Simulation summary

Task: estimate the r2SCAN with semicore states result for an O atom (bonded to 3 Ga at 1.87 to 1.94 Å) in amorphous Ga-Zn oxide (Ga:Zn = 5:1) (defect-free, quenched sample 6) (remark: such values missed their lab check; a learned potential made the glass).
Answer: ¹⁷O QCC (C_Q) 6.03 MHz

Task: estimate the LAK on r2SCAN geometries result for an O atom (bonded to 3 In and 1 Zn; 2.75 Å from the defect) at an O vacancy holding one H (charge -1; as H on metal; the missing O was bonded to 1 In, 1 Ga and 2 Zn; nearest metals Zn at 1.8 Å, Zn at 1.9 Å, Ga at 2.1 Å, In at 2.4 Å and In at 3.4 Å) in amorphous multicomponent oxide with In, Ga and Zn cations in a mole ratio of 2:3:1 (remark: such values missed their lab check; a learned potential made the glass; metals trap two of the electrons, and in HSE06 such forms are almost never as stable as charge +1).
Answer: ¹⁷O QCC (C_Q) -1.21 MHz

Task: estimate the HSE06 on r2SCAN geometries result for an O atom (bonded to 4 Zn; 2.98 Å from the defect) at an O vacancy holding one H (charge -1; as H on metal; the missing O was bonded to 1 Ga and 2 Zn; nearest metals Zn at 1.4 Å, Ga at 1.6 Å, Zn at 2.3 Å, Zn at 3.2 Å and Zn at 3.3 Å) in a-Ga-Zn-O (cation ratio Ga:Zn = 1:2) (remark: such values missed their lab check; a learned potential made the glass; metals trap two of the electrons, and in HSE06 such forms are almost never as stable as charge +1).
Answer: ¹⁷O QCC (C_Q) 1.67 MHz

Task: estimate the HSE06 on r2SCAN geometries result for an O atom (bonded to 1 In and 2 Ga; 2.77 Å from the defect) at an O vacancy holding two H (charge 0; as two H on metals; the missing O was bonded to 1 In and 2 Ga; nearest metals Ga at 2.0 Å, Ga at 2.2 Å, In at 2.3 Å, Ga at 2.8 Å and Ga at 3.5 Å) in amorphous In-Ga oxide (In:Ga = 1:2) (remark: such values missed their lab check; a learned potential made the glass).
Answer: ¹⁷O QCC (C_Q) 4.94 MHz

Q: What does HSE06 on r2SCAN geometries give for an O atom (bonded to 2 In and 1 Ga; 2.28 Å from the defect) at an O vacancy (charge +2; the missing O was bonded to 3 In and 1 Ga; nearest metals In at 2.0 Å, In at 2.0 Å, Ga at 2.2 Å, In at 2.6 Å and Ga at 3.7 Å) in a-In-Ga-O (cation ratio In:Ga = 3:1) (remark: such values missed their lab check; a learned potential made the glass)?
A: The ¹⁷O QCC (C_Q) is 6.47 MHz.

Task: estimate the r2SCAN with semicore states result for an O atom (bonded to 3 In at 2.08 to 2.20 Å) in a-In-Ga-O (cation ratio In:Ga = 2:1) (defect-free, melt-quenched sample 6) (remark: such values missed their lab check; a learned potential made the glass).
Answer: ¹⁷O QCC (C_Q) 4.29 MHz

Task: estimate the r2SCAN with semicore states result for an O atom (bonded to 3 Zn at 1.86 to 1.90 Å) in a-Ga-Zn-O (cation ratio Ga:Zn = 2:1) (defect-free, melt-quenched sample 3) (remark: such values missed their lab check; a learned potential made the glass).
Answer: ¹⁷O QCC (C_Q) 5.51 MHz

Q: What does DFT (r2SCAN) give for an O atom (bonded to 2 In and 2 Zn; 2.79 Å from the defect) at an O vacancy (charge 0; the missing O was bonded to 1 In, 1 Ga and 2 Zn; nearest metals Ga at 1.6 Å, In at 1.6 Å, Zn at 2.7 Å, Zn at 2.9 Å and Ga at 3.1 Å) in amorphous multicomponent oxide with In, Ga and Zn cations in a mole ratio of 1:1:2 (remark: such values missed their lab check; a learned potential made the glass)?
A: The ¹⁷O QCC (C_Q) is 1.68 MHz and the EFG asymmetry parameter η is 0.20.

Q: What does HSE06 on r2SCAN geometries give for an O atom (bonded to 4 Ga; 3.33 Å from the defect) at interstitial H (charge -1; as H on metal; nearest metals Ga at 1.6 Å, Ga at 2.8 Å, Ga at 2.9 Å, Ga at 3.0 Å and Ga at 3.2 Å) in Ga2O3 in the amorphous phase (remark: such values missed their lab check; a learned potential made the glass; usually not the lowest form at this charge)?
A: The ¹⁷O QCC (C_Q) is 3.01 MHz.

Task: estimate the DFT (r2SCAN) result for an O atom (bonded to 3 Ga; 3.36 Å from the defect) at interstitial H (charge +1; as a hydroxyl; nearest metals Ga at 2.3 Å, Ga at 2.6 Å, Ga at 2.8 Å, Ga at 2.8 Å and Ga at 2.8 Å) in amorphous In-Ga oxide (In:Ga = 1:5) (remark: such values missed their lab check; a learned potential made the glass; the sign means little, as η is near 1).
Answer: ¹⁷O QCC (C_Q) 3.52 MHz and EFG asymmetry parameter η 0.97

Task: estimate the DFT (r2SCAN) result for an O atom (bonded to 2 In and 2 Zn; 2.85 Å from the defect) at an O vacancy (charge 0; the missing O was bonded to 1 In and 2 Ga; nearest metals In at 1.5 Å, Ga at 1.6 Å, Ga at 2.4 Å, Zn at 2.7 Å and In at 3.4 Å) in amorphous multicomponent oxide with In, Ga and Zn cations in a mole ratio of 3:1:1 (remark: such values missed their lab check; a learned potential made the glass).
Answer: ¹⁷O QCC (C_Q) 2.81 MHz and EFG asymmetry parameter η 0.85

Task: estimate the DFT (r2SCAN) result for an O atom (bonded to 2 In and 2 Zn; 1.93 Å from the defect) at an O vacancy (charge +2; the missing O was bonded to 3 In and 1 Zn; nearest metals In at 2.0 Å, Zn at 2.3 Å, In at 2.4 Å, In at 2.7 Å and In at 3.5 Å) in a-In-Zn-O (cation ratio In:Zn = 1:3) (remark: such values missed their lab check; a learned potential made the glass; includes a lasting rearrangement of the glass).
Answer: ¹⁷O QCC (C_Q) -2.15 MHz and EFG asymmetry parameter η 0.50

Q: What does DFT (r2SCAN) give for an O atom (bonded to 2 In and 1 Zn; to 3 In and 1 Zn without the defect; 2.78 Å from the defect) at an O vacancy (charge +2; the missing O was bonded to 1 In and 3 Zn; nearest metals Zn at 1.8 Å, Zn at 2.0 Å, In at 2.7 Å, Zn at 2.7 Å and In at 3.3 Å) in a-In-Zn-O (cation ratio In:Zn = 2:1) (remark: such values missed their lab check; a learned potential made the glass)?
A: The ¹⁷O QCC (C_Q) is -2.50 MHz and the EFG asymmetry parameter η is 0.84.

Q: What does r2SCAN with semicore states give for an O atom (bonded to 4 Zn at 1.91 to 2.01 Å) in a-Ga-Zn-O (cation ratio Ga:Zn = 1:5) (defect-free, melt-quenched sample 5) (remark: such values missed their lab check; a learned potential made the glass; the sign means little, as η is near 1)?
A: The ¹⁷O QCC (C_Q) is -1.13 MHz.

Q: What does DFT (r2SCAN) give for an O atom (bonded to 1 In and 3 Zn; 3.40 Å from the defect) at an O vacancy (charge +2; the missing O was bonded to 2 In and 2 Zn; nearest metals Zn at 2.2 Å, Zn at 2.7 Å, In at 2.8 Å, In at 3.0 Å and Zn at 3.1 Å) in a-In-Zn-O (cation ratio In:Zn = 1:2) (remark: such values missed their lab check; a learned potential made the glass)?
A: The ¹⁷O QCC (C_Q) is -3.00 MHz and the EFG asymmetry parameter η is 0.38.

Task: estimate the LAK on r2SCAN geometries result for an O atom (bonded to 1 In, 1 Ga and 1 Zn at 1.82 to 2.08 Å) in amorphous In-Ga-Zn oxide (In:Ga:Zn = 4:1:1) (defect-free, quenched sample 5) (remark: such values missed their lab check; a learned potential made the glass).
Answer: ¹⁷O QCC (C_Q) 3.95 MHz

Q: What does r2SCAN with semicore states give for an O atom (bonded to 1 In and 3 Zn at 1.92 to 2.18 Å) in amorphous multicomponent oxide with In, Ga and Zn cations in a mole ratio of 1:2:1 (defect-free, melt-quenched sample 7) (remark: such values missed their lab check; a learned potential made the glass)?
A: The ¹⁷O QCC (C_Q) is -2.51 MHz.

Q: What does HSE06 on r2SCAN geometries give for an O atom (bonded to 2 In, 1 Ga and 1 Zn; 2.86 Å from the defect) at an O vacancy (charge 0; the missing O was bonded to 2 Ga and 1 Zn; nearest metals Ga at 1.5 Å, Ga at 1.6 Å, Zn at 2.2 Å, Zn at 3.6 Å and Zn at 3.6 Å) in amorphous multicomponent oxide with In, Ga and Zn cations in a mole ratio of 1:4:1 (remark: such values missed their lab check; a learned potential made the glass)?
A: The ¹⁷O QCC (C_Q) is 2.39 MHz.

Task: estimate the LAK on r2SCAN geometries result for an O atom (neighbours In at 2.08 Å (which has 6 O), In at 2.09 Å (5 O), In at 2.17 Å (5 O); 2.35 Å from the defect) at interstitial H (charge -1; as H on metal; nearest metals Zn at 1.7 Å, In at 1.9 Å, In at 2.3 Å, In at 3.1 Å and In at 3.4 Å) in a-In-Zn-O (cation ratio In:Zn = 5:1) (remark: such values missed their lab check; a learned potential made the glass; usually not the lowest form at this charge; the sign means little, as η is near 1).
Answer: ¹⁷O QCC (C_Q) -2.57 MHz and EFG asymmetry parameter η 0.84

Q: What does LAK on r2SCAN geometries give for an O atom (of a hydroxyl; neighbours Ga at 1.99 Å (which has 4 O), In at 2.25 Å (5 O), In at 2.30 Å (6 O); H at 1.025 Å; 1.02 Å from the defect) at interstitial H (charge -1; as a hydroxyl; nearest metals In at 2.6 Å, In at 2.7 Å, Ga at 2.7 Å, In at 2.8 Å and In at 3.0 Å) in amorphous In-Ga-Zn oxide (In:Ga:Zn = 2:1:2) (remark: such values missed their lab check; a learned potential made the glass; it may ionize in a larger cell; metals trap two of the electrons, and in HSE06 such forms are almost never as stable as charge +1; includes a lasting rearrangement of the glass)?
A: The ¹⁷O QCC (C_Q) is -3.34 MHz and the EFG asymmetry parameter η is 0.73.

Task: estimate the DFT (r2SCAN) result for an O atom (bonded to 2 In and 2 Ga; 3.97 Å from the defect) at an O vacancy holding one H (charge -1; as H on metal; the missing O was bonded to 2 In and 2 Zn; nearest metals In at 1.7 Å, Zn at 1.9 Å, In at 2.1 Å, Zn at 2.4 Å and Ga at 3.4 Å) in a-InGaZnO4 obtained at a quenching rate of 3 K ps⁻¹ (remark: such values missed their lab check; a learned potential made the glass; it may ionize in a larger cell; metals trap two of the electrons, and in HSE06 such forms are almost never as stable as charge +1).
Answer: ¹⁷O QCC (C_Q) -2.54 MHz and EFG asymmetry parameter η 0.69

Task: estimate the LAK on r2SCAN geometries result for an O atom (neighbours Ga at 1.89 Å (which has 4 O), In at 2.09 Å (5 O), In at 2.22 Å (5 O), In at 2.30 Å (5 O); 2.52 Å from the defect) at an O vacancy holding one H (charge -1; as H on metal; the missing O was bonded to 1 In and 2 Ga; nearest metals Ga at 1.6 Å, Ga at 1.6 Å, In at 2.3 Å, In at 3.4 Å and Ga at 3.6 Å) in a-In-Ga-O (cation ratio In:Ga = 1:1) (remark: such values missed their lab check; a learned potential made the glass; metals trap two of the electrons, and in HSE06 such forms are almost never as stable as charge +1).
Answer: ¹⁷O QCC (C_Q) 3.28 MHz and EFG asymmetry parameter η 0.57

Task: estimate the DFT (r2SCAN) result for an O atom (bonded to 1 Ga and 3 Zn; 3.24 Å from the defect) at interstitial H (charge +1; as a hydroxyl; nearest metals Ga at 2.4 Å, Ga at 2.5 Å, Zn at 2.8 Å, Zn at 2.8 Å and Ga at 3.0 Å) in amorphous Ga-Zn oxide (Ga:Zn = 1:1) (remark: such values missed their lab check; a learned potential made the glass; the sign means little, as η is near 1).
Answer: ¹⁷O QCC (C_Q) -1.91 MHz and EFG asymmetry parameter η 0.93

Q: What does LAK on r2SCAN geometries give for an O atom (bonded to 3 In; 3.36 Å from the defect) at an O vacancy holding two H (charge +2; as one H on metal and a hydroxyl; the missing O was bonded to 3 In; nearest metals In at 2.2 Å, In at 2.3 Å, In at 2.4 Å, In at 3.2 Å and In at 3.2 Å) in In2O3 in the amorphous phase (remark: such values missed their lab check; a learned potential made the glass)?
A: The ¹⁷O QCC (C_Q) is 3.91 MHz.